β-Si3N4(0001) with 6.0 NH2 and 6.0 NH per nm², etch step (*N)2TiF2 + HF(g) + H2O(g) → (*N)TiF3 + *NH + H2O(g) (HF breaking the Ti-N back bond, with H2O as the proton's relay; once the site has reacted with 1 HF; Ti in place of the reacting Si atom; the site also has a dative bond to *NH2), 1.50 nm² cell / RPBE//r2SCAN+rVV10 (remark: not checked against measurements; a better way to the gas may need less) / desorption energy of the gaseous product 0.20 eV
H-covered Si(110) with one adatom bound to each topmost Si, etch step (*Si)(*SiH)2Si• + Br2(g) → (*Si)(*SiH)2SiBr + Br(g) (the dangling bond taking Br from Br2), 1.25 nm² cell / r2SCAN+rVV10 (remark: not checked against measurements) / desorption energy of the gaseous product 0.50 eV
α-cristobalite SiO2(101) with 4.9 single silanols per nm², reaction O-SiMe3* + Zr(NMe2)4 → O-Zr(NMe2)3* + SiMe3(NMe2) (inhibitor's displacement; following O-H* + SiMe3(NMe2) → O-SiMe3* + HNMe2; the grafted Si is bonded to one O of the surface), 1.63 nm² cell / rev-vdW-DF2//r2SCAN+rVV10 (remark: not checked against measurements; includes a rearrangement after desorption; other bonds change too) / desorption energy of the gaseous product -0.65 eV
hydroxylated In2O3 (bixbyite) (111), 3.4 bridging OH/nm^2, reaction O-InMe2* → O-In(CH2)* + CH4 (hydrogen transfer between ligands; following O-H* + InMe3 → O-InMe2* + CH4; the grafted In is bonded to one O and one OH of the surface), 1.78 nm² cell / r2SCAN+rVV10 (remark: not checked against measurements; charge probably enters the slab's conduction band, so it's sensitive to the k-mesh and method) / desorption energy of the gaseous product 0.17 eV
pristine InP(110) surface, etch step *PH2 + *PH → *P + PH3(g) (PH3 forming from PH2 and a neighbouring PH; once the site has reacted with 3 HBr), 1.47 nm² cell / RPBE//r2SCAN+rVV10 (remark: not checked against measurements; a better way to the gas may need less; other bonds change too; the reference surface relaxed to a lower form) / desorption energy of the gaseous product 0.47 eV
hydroxylated m-HfO2(-111) (2.3 terminal OH nm⁻², 2.3 bridging OH nm⁻²), reaction O-Zr(C5H5)(NMe2)2* + H2O → O-Zr(C5H5)(NMe2)(OH)* + HNMe2 (co-reactant's ligand exchange; following O-H* + ZrCp(NMe2)3 → O-Zr(C5H5)(NMe2)2* + HNMe2; the grafted Zr is bonded to two O of the surface), 1.31 nm² cell / ωB97M-V//r2SCAN+rVV10 (remark: not checked against measurements; includes a rearrangement after desorption) / desorption energy of the gaseous product -1.00 eV
unpassivated hexagonal La2O3(0001), etch step *OH + *OH → *O + H2O(g) (H2O forming from OH and a neighbouring OH; once the site has reacted with 2 HBr), 1.20 nm² cell / RPBE//r2SCAN+rVV10 (remark: not checked against measurements; includes a rearrangement after desorption; the product is barely a minimum) / desorption energy of the gaseous product -0.08 eV
Ru(10-10) whose terrace holds 9.8 O atoms per nm², etch step *RuO + *O → RuO2(g) (the Ru is an adatom, and takes O from the terrace), 0.92 nm² cell / r2SCAN+rVV10 (remark: not checked against measurements; a structure isn't fully relaxed; its electronic state is in doubt; r2SCAN+rVV10's magnetism here may be an artefact; the open-shell product is less sure) / desorption energy of the gaseous product 3.08 eV / desorption energy of the gaseous product (from its lowest adsorbed form found) 4.54 eV